We ran GGA-PBEsol on wurtzite ZnS with Ca on 25% of the cation sites (stress-free, one quasi-random Zn36Ca12S48 cell) (remark: not checked against measurements) and found that its unit-cell dimension a is 3.948 Å and its unit-cell dimension along the c axis is 6.264 Å.